Computed values

Crystal, Space group, Case, Theory, Remark, Result
KLi2Sb, R3m, "bismuth-on-antimony substitution, site fraction 1/8", RS-DDH, -, calculated widest gap in the density of states around EF 1.056 eV; calculated occupied-unoccupied gap 1.056 eV
HgSbTeI, Cm, "(010) surface, 10.6 Å film", GGA-PBEsol, -, CBM depth below vacuum 4.26 eV
Ge3Si3N8, Cc, "neutral N vacancy (site 6 of 8), 28-atom cell", LAK, -, cell spin magnetic moment 1 Bohr magnetons; largest atomic spin magnetic moment 0.194 Bohr magnetons
ordered AgCl0.5Br0.5, Fmm2, -, mTASK, -, calculated bandgap 3.14 eV
Cd2SnSiAs4, I-4, -, PET-OMat-S (machine-learned potential), -, G_VRH 25.02 GPa; modulus of elasticity (Hill average) 64.44 GPa; elastic stiffness constant C11 74.16 GPa; elastic stiffness constant C12 38.58 GPa; elastic stiffness constant C13 40.22 GPa; elastic stiffness constant C33 68.98 GPa
Lu2Cu2SrPbSe6, Amm2, -, HISS, -, average volume per atom 23.7 Å³ per atom
IrBi3O7, Cmcm, "selenium-on-bismuth substitution (4-fold site), site fraction 1/12", r2SCAN-L, doubtful: the cell's symmetry or starting geometry may have kept it from a lower structure, density of states within about 0.4 eV of the Fermi energy 0.364 states/eV per atom
Rb5NaO2Te, P4/mmm, "neutral rubidium vacancy (12-fold site), simulation box of 36 atoms", HSE, -, calculated widest gap in the density of states around EF 0.855 eV; largest atomic spin magnetic moment 0.503 Bohr magnetons
GaAl2P2Sb, Cm, "(010) surface, thickness t = 10.0 Å", HSE, -, VBM depth below vacuum 5.74 eV
SnSi3C, Imm2, "germanium-on-carbon substitution (next to 4 Sn), site fraction 1/10", r²SCAN, -, density of states within about 0.4 eV of the Fermi energy 0.075 states/eV per atom
La2CrAl3, P6_3/mmc, "(10-10) surface, thickness t = 14.8 Å", r²SCAN, -, surface energy 1.02 J m-2
CrVO4-type PVO4, -, "neutral phosphorus on the vanadium site, simulation box of 36 atoms", HSE, not the ground state, calculated widest gap in the density of states around EF 2.814 eV; calculated occupied-unoccupied gap 2.814 eV; cell spin magnetic moment 10 Bohr magnetons; largest atomic spin magnetic moment 1.664 Bohr magnetons
Y5Pt2Ag, I4/mcm, "neutral platinum vacancy, 32-atom cell, chemical potentials of the pure elements", optB88-vdW, doubtful: it includes the strain energy of another functional's geometry, formation energy 3.61 eV
BSi2As, I-42d, "(110) surface, thickness t = 7.2 Å", GGA-PBEsol, -, work function Φ 4.67 eV
Nb3Rh, Pm-3n, "lithium-on-rhodium substitution, site fraction 1/8", r2SCAN+SOC, -, density of states within about 0.4 eV of the Fermi energy 0.833 states/eV per atom
SnGeIn4Te8, P2/m, -, DFT-LDA, doubtful: it includes the strain energy of another functional's geometry, formation energy per atom -0.24 eV per atom
Sc3Cu7Zn2, R-3m, -, GGA-PBEsol, -, elastic stiffness constant C33 211.2 GPa; elastic stiffness constant C44 46.45 GPa; Poisson's ratio (Hill) 0.325
PdAuBi4, P2_1/c, "(010) surface, thickness t = 10.2 Å", HSE, -, work function Φ 4.09 eV
rock salt ZrC, Fm-3m, "molybdenum-on-zirconium substitution, site fraction 1/16", rev-vdW-DF2, -, density of states within about 0.4 eV of the Fermi energy 0.239 states/eV per atom
Sr3Fe2O4Cl2, I4/mmm, "neutral iron vacancy, simulation box of 33 atoms", DFT-LDA, -, density of states within about 0.4 eV of the Fermi energy 0.387 states/eV per atom; degree of spin polarisation around EF -75.86 %; cell spin magnetic moment 15.97 Bohr magnetons; largest atomic spin magnetic moment 3.132 Bohr magnetons
RuCuGa2, P4/mmm, -, SevenNet-l3i5 (machine-learned potential), doubtful: it relaxed to a cell whose proportions differ from the given one's by over 8%, bulk modulus 109 GPa
Au3Sn2Ge2, C2/m, -, r2SCAN+SOC, -, density of states within about 0.2 eV of the Fermi energy 0.320 states/eV per atom
Ni3Sn-type Ti3In, -, -, r²SCAN, -, density of states within about 0.2 eV of the Fermi energy 0.822 states/eV per atom
Au4Ag, C2/m, "cadmium-on-gold substitution, site fraction 1/24", GGA-PBEsol, -, energy of substitution -0.43 eV
In2Ga4Te3S3, -, nanosheet, r²SCAN, -, a-axis lattice constant 3.945 Å; unit-cell parameter b 22.75 Å; geometric thickness (center to center of the outermost atoms) 5.564 Å
Sr8Cu7Pd, Pmm2, middle pair, BEEF-vdW, doubtful: it includes the strain energy of another functional's geometry, energy change ΔE on forming the pair from isolated defects 0.061 eV
NaLuSe2, R-3m, "(11-20) surface, thickness t = 8.0 Å", DFT-LDA, -, CBM depth below vacuum 3.22 eV
Pd5Sn, -, "(110)-oriented film, approx. thickness: 9 Å, orientation: {111} (parent cubic basis), substitution: Cu for outermost Pd", GGA-PBEsol, -, work function Φ 4.73 eV
BaYIn2, P4/mmm, "(110) surface, thickness t = 5.5 Å", HSE, -, calculated bandgap 0.00 eV
RbHgTlCl6, P312, "neutral oxygen interstitial defect, 27-atom cell, chemical potentials of the pure elements", r2SCAN+D3(BJ)-ATM, -, formation energy 0.69 eV
Sc4C3, I-43d, "Sb substituting for C, 1 in 12", HSE, doubtful: it includes the strain energy of another functional's geometry, energy of substitution 2.66 eV
BaCu2Al, P6_3/mmc, "(10-10) surface, thickness t = 7.4 Å", HSE, -, density of states within about 0.2 eV of the Fermi energy 0.445 states/eV per atom